DFT results

Within harmonic transition-state theory on rev-vdW-DF2, SiHI₂* → SiI₂* + H* on a RuSi(110) slab (CsCl type, Ru/Si-terminated) with a preadsorbed Si coverage of 10.3 nm⁻² (lateral cell area: 0.97 nm²) (remark: this method missed its lab check on clean surfaces' barriers; the saddle has no imaginary mode on a rigid slab; the barrier may be too low, as DFT didn't follow the whole path) is found to have a log10 of the forward rate constant in s⁻¹ (200 °C) of 7.3, a log10 of the forward rate constant in s⁻¹ (300 °C) of 8.2, a log10 of the forward rate constant in s⁻¹ (400 °C) of 8.8 and a log10 of the backward rate constant in s⁻¹ (300 °C, per site at unit coverages) of 2.4.
Within LAK on r2SCAN geometries, R3m InGaZnO₄ with 11.1% of the Zn atoms replaced by Re (1.4×10²¹ cm⁻³) (crystal with Ga and Zn in different layers, neutral dopants repeated periodically, lattice constants of the undoped crystal (r2SCAN), site symmetry 1, SOC excluded) (remark: not checked against measurements; another form is close in energy, and other methods may prefer it) is found to have a calculated mean energy of the second-lowest majority-spin Re d level in the gap (above the valence band edge) of 1.21 eV, a calculated bottom of the second-lowest majority-spin Re d level in the gap (above the valence band edge) of 1.20 eV, a calculated top of the second-lowest majority-spin Re d level in the gap (above the valence band edge) of 1.23 eV, a filling of the second-lowest majority-spin Re d level in the gap of 100 % and a share on Re of the second-lowest majority-spin Re d level in the gap of 66 %.
Within r2SCAN on HSE06 geometries, hafnium-site titanium complexed with a vacancy on the silicon sublattice (Ti_Hf–V_Si) in zircon-type HfSiO₄ (charge -1, spin 1/2, about C2v symmetry, nucleus: O with 1 O at 1.31 Å and 2 Hf at 2.14 to 2.81 Å, with the most spin, mean of 2 alike) is found to have a net spin on the atom (in its Voronoi cell) of 0.491 electrons.
an m-Hf₀.₅Zr₀.₅O₂ (001) slab in vacuum (P21/c, 6 cation layers) (Hf and Zr alternating by plane, 2×1 in-plane cell, bare surfaces, substitutional Sr on Hf (1) and O vacancies (1) per 53 Å² cell, dopants in the middle of the film) was studied in one-shot HSE06 on r2SCAN+rVV10 orbitals and geometries (remark: not checked against measurements; the k-mesh can miss a band edge), where its ionisation energy (face with the higher vacuum level before doping) equals 8.04 eV, its ionisation energy (face with the lower vacuum level before doping) equals 8.12 eV, its electron affinity (face with the higher vacuum level before doping) equals 3.29 eV, its electron affinity (face with the lower vacuum level before doping) equals 3.38 eV and its calculated band gap (counting any surface states) equals 4.8 eV.
Within HSE06 on r2SCAN geometries, the P63mc phase of GaN incorporating 1.2×10²¹ Mn atoms per cm³ in place of 2.78% of its Ga atoms (neutral dopants in a periodic supercell, lattice constants fixed at the undoped r2SCAN values, 3m site symmetry, without SOC) (remark: not checked against measurements) is found to have a mean energy of the minority-spin Mn d level in the conduction band (above the valence band edge) of 5.39 eV, a bottom of the minority-spin Mn d level in the conduction band (above the valence band edge) of 5.14 eV, a top of the minority-spin Mn d level in the conduction band (above the valence band edge) of 5.79 eV, a filling of the minority-spin Mn d level in the conduction band of 0.0 % and a share on Mn of the minority-spin Mn d level in the conduction band of 67 %.
Within r2SCAN+rVV10, GeH₄ on mono-H-terminated Ge(100)-(2×1), both dimer atoms carrying one H each (intact molecule, surface coverage 0.78 nm^-2) is found to have a shortest nonbonded distance from adsorbate Ge to surface H of 3.05 Å and a largest change in Ge-H bond length on adsorption of 0.006 Å.
The reaction HBr(g) → HBr(surface, split or whole) on initially bare monoclinic WO₃ (001) surface at a HBr coverage of 1.8 nm⁻² (A = 1.08 nm² per surface cell) was studied in RPBE//r2SCAN+rVV10 (remark: not checked against measurements), where its mean reaction energy (from zero up to this coverage) equals 0.02 eV and its mean reaction energy (from 0.9 per nm² up to this coverage) equals -0.16 eV.
The band of the skeletal bend at CH bonded to two C and Ru (mixed with the antisymmetric Ru-C stretch of CH bonded to two C and Ru; one mode per cell) at the reacting site after the step N-H* + Ru(EtCp)(dmpd) → N-Ru(EtCp)* + Hdmpd (dmpd = 2,4-dimethylpentadienyl) on β-Si3N4(0001) with 6.0 NH2 and 6.0 NH per nm² (1.5 nm² cell) was studied in PBEsol (remark: not checked against measurements; the product may have lower forms), where its infrared intensity (per cell, field normal to the surface) equals 0.7 km/mol.
A Ga atom (neighbours O at 1.86, 1.88 and 2.01 Å; nearest metal Zn at 2.61 Å; 2.84 Å from the defect) with the most spin in its sphere at an O vacancy holding one H (charge 0; as H on metal; the missing O was bonded to 1 In and 2 Ga; nearest metals Ga at 1.7 Å, In at 2.2 Å, Ga at 2.8 Å, Ga at 2.8 Å and Ga at 3.3 Å) in amorphous In-Ga-Zn oxide (In:Ga:Zn = 1:3:2) was studied in r2SCAN (remark: a learned potential made the glass; this form is never the stable one in HSE06), where its net s spin on the atom (in its PAW sphere) equals 0.178 electrons, its net p spin on the atom (in its PAW sphere) equals 0.122 electrons and its net d spin on the atom (in its PAW sphere) equals 0.001 electrons.
Within PBEsol on r2SCAN+rVV10 geometries, a freestanding anatase (I41/amd) TiO₂ (100) slab with 8 cation layers (p(2×1), 2 × (3 O → 2 N) per face per 72 Å² cell) (remark: not checked against measurements; these methods wrongly put other TiO2 phases below rutile) is found to have an energy relative to the bulk rutile (P42/mnm) phase and free NH3 and H2O at 0 K of 688.7 meV per cation and an energy of the crystal that it was cut from relative to the bulk rutile (P42/mnm) phase of -63.4 meV per cation.
the SiHCl₃* → SiCl₃* + H* step on Si-terminated Mo₃Si(110) at a CO precoverage of 3.0 nm⁻² (lateral cell area: 1.35 nm²) was studied in harmonic transition-state theory on r2SCAN+rVV10//rev-vdW-DF2 (remark: the same calculation in rev-vdW-DF2 missed its lab check on clean surfaces' barriers; any barrier to entering the layer is left out; may be too fast, as any rise to the separated fragments isn't counted), where its log10 of the reaction probability per collision from the gas (300 °C, if the layer doesn't block it) equals -0.2.
Within HSE06, oxygen-site fluorine complexed with antisite nitrogen on the oxygen sublattice (F_O–N_O) in sinoite (Si₂N₂O) (charge +1, spin 1/2, about Cs symmetry, nucleus: N with 3 Si at 1.68 to 1.74 Å, 2.64 Å from the atom with the most spin, mean of 2 alike) is found to have a principal ¹⁴N hyperfine value (smallest in size) of 6.07 MHz, a principal ¹⁴N hyperfine value (middle in size) of 6.18 MHz, a principal ¹⁴N hyperfine value (largest in size) of 13.9 MHz and a core-polarization part of the isotropic ¹⁴N hyperfine coupling of -2.30 MHz.
SiI2 adsorbed on Mo/Si-terminated tetragonal MoSi2(110) was studied in rev-vdW-DF2 (remark: some starts fell apart, so it may be short-lived), where its shortest bond from adsorbate I to surface Mo equals 2.88 Å, its shortest bond from adsorbate Si to surface Si equals 2.31 Å, its shortest bond from adsorbate Si to surface Mo equals 2.53 Å and its longest I-Si bond length within the adsorbate equals 2.83 Å.
BP in F4̄3m (under (111)[11̄0] shear, all other stress components relaxed) was studied in r2SCAN, where its shear modulus (at small strain) equals 159 GPa.
Magnesium-site chromium (Cr_Mg) in B1 MgO (charge +2, S = 1, approximately C2h symmetry) was studied in DD-PBE0 on HSE06 geometries, where its net spin on all the Cr atoms equals 2.00 electrons, its net spin on all the Mg atoms equals 0.01 electrons and its net spin on all the O atoms equals 0.00 electrons.
Nitrogen-site fluorine complexed with gallium-site zinc (F_N–Zn_Ga) in wurtzite GaN (charge 0, spin 1/2, about C1 symmetry, nucleus: N with 4 Ga at 1.94 to 1.96 Å, 1.96 Å from the atom with the most spin, the higher in isotropic coupling's size of 2 such) was studied in r2SCAN on HSE06 geometries (remark: this charge is never the stable one), where its quadrupole coupling eQVzz/h of ¹⁴N equals -0.10 MHz and its net spin on the atom (in its Voronoi cell) equals 0.066 electrons.
Silicon-site scandium complexed with silicon-site scandium (Sc_Si–Sc_Si) in 4H-SiC (4H polytype, charge -1, spin 1/2, on the quasi-cubic site of Si and the quasi-cubic site of Si, about C1 symmetry, nucleus: C with 4 Si at 1.87 to 1.90 Å, 2.92 Å from the atom with the most spin) was studied in HSE06, where its principal ¹³C hyperfine value (smallest in size) equals 8.08 MHz, its principal ¹³C hyperfine value (middle in size) equals 8.17 MHz, its principal ¹³C hyperfine value (largest in size) equals 17.4 MHz and its core-polarization part of the isotropic ¹³C hyperfine coupling equals -2.91 MHz.
Si₂Cl₆ adsorbed on Co-precovered (5.4 nm⁻²) Si-terminated CoSi₂(111) (lateral cell area: 1.12 nm²) was studied in optB88-vdW//rev-vdW-DF2 (remark: the same calculation in rev-vdW-DF2 missed its lab check on clean surfaces), where its adsorption energy (negative if bound) equals -1.23 eV.
the reaction ZrBr4(g) + 2 Si2H6(g) → ZrSi2(s) + 2 SiBr2(g) + 6 H2(g) was studied in rev-vdW-DF2 (remark: this method missed its lab check, putting depositions too far uphill), where its electronic reaction energy equals 2.44 eV, its reaction free energy with each gas at 1 bar (200 °C) equals -0.51 eV, its reaction free energy with each gas at 1 bar (300 °C) equals -1.06 eV and its reaction free energy with each gas at 1 bar (400 °C) equals -1.62 eV.
Within HSE06 on r2SCAN geometries, an O atom (bonded to 1 In, 1 Ga and 1 Zn; 1.71 Å from the defect) at an O vacancy holding two H (charge +2; as one H on metal and a hydroxyl; the missing O was bonded to 4 Zn; nearest metals Zn at 1.8 Å, Zn at 2.1 Å, Zn at 2.7 Å, Zn at 2.9 Å and Ga at 3.5 Å) in amorphous mixed oxide of indium, gallium and zinc in the atomic proportions 1:3:6 (remark: such values missed their lab check; a learned potential made the glass) is found to have a quadrupole coupling C_Q of ¹⁷O of 3.43 MHz.
P on S's site at the Zn core of the 30° Shockley partial in ZnS in F-43m (Burgers vector 1/6⟨112⟩, line along ⟨110⟩, glide plane (111), core structure: glide set, unreconstructed, one defect per 15.2 Å of line) was studied in r2SCAN (remark: not checked against measurements), where its transition level above the bulk valence band (0/-1, in the bulk) equals 0.46 eV.
an antiparallel bilayer of CdI2-type ZnCl2 on PtS2 in AbC CbA stacking (stacking notation starts at the bottom, capitals mark anions, common in-plane lattice imposed on the layers) was studied in HSE06-D3(BJ) on r2SCAN+rVV10 geometries (remark: not checked against measurements; sensitive to the layer spacing, which this method didn't relax), where its energy relative to AbC AcB stacking equals 80.58 meV per unit cell.
Within PBEsol on HSE06 geometries, lanthanum-site iron (Fe_La) in hexagonal La₂O₃ in P3̄m1 (charge +1, spin 3, about Cs symmetry, nucleus: La with 7 O at 2.33 to 2.71 Å, 3.38 Å from the atom with the most spin) (remark: hardly checked against measurements for such a metal; not a gapped ground state in this method; the isotropic part lacks core polarization) is found to have an isotropic ¹³⁹La hyperfine coupling a of 7.26 MHz and an axial ¹³⁹La hyperfine coupling b (A∥ = a + 2b) of 0.86 MHz.
Zn2SnO4 (P4122) with W on 6.25% of the Zn sites (1.5×10²¹ cm⁻³) (periodic array of neutral dopants, site beside 6 O, at the undoped r2SCAN lattice, site symmetry 2, no spin-orbit coupling) was studied in LAK on r2SCAN geometries (remark: not checked against measurements), where its mean energy of the majority-spin W d level in the conduction band (above the valence band edge) equals 2.59 eV, its bottom of the majority-spin W d level in the conduction band (above the valence band edge) equals 2.30 eV, its top of the majority-spin W d level in the conduction band (above the valence band edge) equals 2.76 eV, its filling of the majority-spin W d level in the conduction band equals 100 % and its share on W of the majority-spin W d level in the conduction band equals 77 %.